According to PET-MAD-S 1.6 (machine-learned potential), the (110) surface of NbRh in Pmma (7.8 Å film) has a surface energy σ of 2.72 J/m².

At the HSE06 level, Ag$_{4}$RhSc$_{5}$(101) surface in No. 123 (13.0 Å thick film) (remark: doubtful: it includes the strain energy of another functional's geometry) shows a surface energy σ of 1.35 J/m².

At the rev-vdW-DF2 level, GeS$_{2}$Sn in No. 14 shows a theoretical bandgap energy of 1.02 eV.

At the rigid-ion Morse (force field) level, Mg2ZrO4 in C2/m shows a shear modulus (VRH average) of 41.29 GPa, a VRH-averaged elastic modulus E of 96.89 GPa, a Poisson's ratio (Voigt–Reuss–Hill average) of 0.173, a longitudinal wave velocity of the polycrystalline aggregate of 5.228 km/s, a S-wave velocity of the polycrystalline material of 3.286 km/s and a Debye temperature from elastic constants of 462.3 K.

At the PBEsol level, AuCuF$_{6}$(010) surface in No. 14 (13.8 Å thick film) shows a surface energy σ of 0.51 J/m².

According to HSE06, a neutral W vacancy (next to 6 Te) in MoSe$_{2}$Te$_{4}$W$_{2}$ in No. 156 (36-atom host supercell) has a theoretical energy of the lowest unoccupied state relative to the highest occupied state of 0.000 eV.

At the MS-B86bl level, the (001) surface of ZrMoSi in Pnma (16.3 Å film) (remark: doubtful: it includes the strain energy of another functional's geometry) shows a surface energy σ of 2.46 J/m².

According to PBEsol, FeRu$_{3}$Sc$_{4}$(100) surface in No. 139 (6.7 Å thick film) has an average DOS within approximately ±0.2 eV of the Fermi level of 1.270 states/eV per atom, a spin polarization around the Fermi energy of -40.10 % and a max. atomic spin moment m$_{s}$ of 2.397 μB.

At the r²SCAN level, Mo$_{5}$TiV$_{6}$(010) surface in No. 65 (12.9 Å thick film) shows a surface energy σ of 2.79 J/m².

At the HSE06 level, Hf$_{2}$NiSi$_{2}$ in No. 127 shows a second-order elastic constant C$_{33}$ of 278.1 GPa, a second-order elastic constant C$_{44}$ of 140.2 GPa, a highest Gamma-point phonon wavenumber of the calculated cell of 457.5 1/cm, a Poisson's ratio (Voigt–Reuss–Hill average) of 0.245, a longitudinal wave velocity of the polycrystalline aggregate of 5.514 km/s and a S-wave velocity of the polycrystalline material of 3.203 km/s.

Experiment gives PdGa (P213) a = 4.88 Å (FeSi type (B20)). At the r²SCAN level, PdGa in P213 shows an a-axis length of 4.904 Å.

At the HISS level, a Zn dopant on a Ni site in CoIr$_{2}$Ni in No. 139 (site fraction 1/8) shows an average DOS within approximately ±0.4 eV of the Fermi level of 0.360 states/eV per atom, a spin polarization around the Fermi energy of -33.30 % and a max. atomic spin moment m$_{s}$ of 2.391 μB.

At the HSE06 level, Ag$_{5}$Pt$_{7}$(100) surface in No. 10 (17.8 Å thick film) (remark: doubtful: it includes the strain energy of another functional's geometry) shows a surface energy σ of 1.55 J/m².

According to MACE-MPA-0 (machine-learned potential), a Co dopant on a Pd site in BaGa$_{2}$LaPd$_{2}$ in No. 164 (site fraction 1/8) has a substitutional energy of 1.40 eV.

According to LDA, a neutral Au vacancy in Al$_{4}$AuPt in No. 123 (24-atom host supercell) has an average DOS within approximately ±0.4 eV of the Fermi level of 0.395 states/eV per atom.

At the r²SCAN level, Y2ZnO4 in C2/m shows a theoretical maximum bandgap in the neighbourhood of the Fermi energy of 3.538 eV and a theoretical energy of the lowest unoccupied state relative to the highest occupied state of 3.538 eV.

According to r²SCAN, CHf$_{2}$NZr$_{2}$ in No. 65 has a mean atomic volume of 16.2 Å3/atom.

At the HSE06 level, a Cd dopant on a Mg site (site 2 of 3) in Mg$_{7}$Sb in No. 187 (site fraction 1/42) shows an average DOS within approximately ±0.4 eV of the Fermi level of 0.300 states/eV per atom.

According to GFN1-xTB (tight binding), Ga$_{5}$NP$_{4}$ in No. 44 has an incompressibility of 71 GPa.

According to OFR2, a Hf dopant on a Ta site (site 2 of 2) in NbSi$_{8}$Ta$_{2}$W in No. 10 (site fraction 1/8) (remark: doubtful) has an average DOS within approximately ±0.4 eV of the Fermi level of 0.261 states/eV per atom.

According to SCAN, a neutral Te vacancy (site 2 of 4) in RbSc$_{5}$Te$_{8}$ in No. 12 (28-atom host supercell) (remark: doubtful: the moment doesn't fit the electron count, so bands are partly filled on this k-mesh) has a net spin magnetisation per cell of 1.644 μB and a max. atomic spin moment m$_{s}$ of 0.196 μB.

According to PBEsol, the (110) surface of CaRu2Ga3 in Cmcm (6.0 Å film) has an average DOS within approximately ±0.2 eV of the Fermi level of 0.742 states/eV per atom.

At the PBEsol+D3(BJ) level, La$_{2}$OSe$_{2}$(110) surface in No. 36 (12.0 Å thick film) shows a theoretical bandgap energy of 1.40 eV.

According to HSEsol, Na2CdSiSe3S in Cm has a hole effective mass (harmonic mean over directions) of 0.755 m0 and a formation energy referenced to the I$\bar{4}$2m phases of Na$_{2}$CdSiSe$_{4}$ and Na$_{2}$CdSiS$_{4}$ of 1.620 meV atom⁻¹.

According to r²SCAN+D3(BJ)-ATM, In$_{3}$NP$_{2}$ in No. 44 has a heat of formation of -0.20 eV per atom.

At the r²SCAN level, an Y dopant on a La site in CaCo$_{4}$Ge$_{4}$La in No. 123 (site fraction 1/4) shows an average DOS within approximately ±0.4 eV of the Fermi level of 0.614 states/eV per atom.

At the HSE06 level, Lu substituting for Sc in ScAgZrSe4 in Imma (1 in 4) shows a theoretical maximum bandgap in the neighbourhood of the Fermi energy of 0.991 eV and a theoretical energy of the lowest unoccupied state relative to the highest occupied state of 0.991 eV.

According to PBEsol, Ga6P5As in C2 has a static relative permittivity of 13.1.

According to HSE06, Cs$_{2}$F$_{6}$KRh in No. 225 has a theoretical maximum bandgap in the neighbourhood of the Fermi energy of 4.643 eV and a theoretical energy of the lowest unoccupied state relative to the highest occupied state of 4.643 eV.

According to r²SCAN, AgGaPd$_{2}$ in No. 123 has a mean atomic volume of 15.2 Å3/atom.

At the HSE06+D3(BJ) level, MoReS$_{3}$Te in No. 6 shows an average DOS within approximately ±0.4 eV of the Fermi level of 0.361 states/eV per atom.

According to r²SCAN+D4+SOC, Cd$_{2}$MgSTe$_{2}$(010) surface in No. 44 (19.9 Å thick film) has an electron affinity of 3.96 eV.